Simulation summary

- Si(100)-(2×1), with one H on each dimer atom, etch step (*Si)2(*SiH)SiH + HCl(g) → (*Si)(*SiH)SiHCl + *SiH (HCl breaking the Si-Si back bond; biaxially strained by +2%), 1.23 nm² cell: transition-state theory on r²SCAN+rVV10 (remark: this method missed its lab check on barriers) log10 reaction rate (s⁻¹ per free site, from gas, 1 Torr, 25 °C) -14.6, log10 reaction rate (s⁻¹ per free site, from gas, 1 Torr, 250 °C) -7.0, log10 reaction rate (s⁻¹ per free site, from gas, 1 Torr, 600 °C) -2.8, log₁₀ of the surface reaction rate constant k (s⁻¹) from the adsorbed state at 25 °C -8.4, log₁₀ of the surface reaction rate constant k (s⁻¹) from the adsorbed state at 250 °C 0.4
- otherwise H-covered Si(110), reaction SiH2Cl2(g) → SiHCl2* + H* (dissociative adsorption) at two bonded surface atoms (bare Ge and bare Ge), 1.25 nm² cell: transition-state theory on rev-vdW-DF2//r²SCAN+rVV10 (remark: r2SCAN+rVV10 missed its lab check on barriers) base-10 logarithm of the per-site rate (s⁻¹, per free site) of barrier crossing from the gas at 1 Torr and 400 °C -2.2, base-10 logarithm of the per-site rate (s⁻¹, per free site) of barrier crossing from the gas at 1 Torr and 600 °C -1.4, base-10 logarithm of the per-site rate (s⁻¹, per free site) of barrier crossing from the gas at 1 Torr and 800 °C -0.9, base-10 logarithm of the per-site rate (s⁻¹, per free site) of barrier crossing from the gas at 1 Torr and 1000 °C -0.5, log10 k (s⁻¹) for barrier crossing from the adsorbed state, 400 °C 6.1, log10 k (s⁻¹) for barrier crossing from the adsorbed state, 600 °C 7.3